the wurtzite phase of bulk Al0.75Sc0.25N (ordered alloy with zigzag chains of the rarer cation, stress-free) was studied in r2SCAN+rVV10 (remark: not checked against measurements), where its edge a of its 16-atom cell equals 6.427 Å, its edge b of its 16-atom cell equals 6.459 Å and its edge c of its 16-atom cell equals 4.997 Å.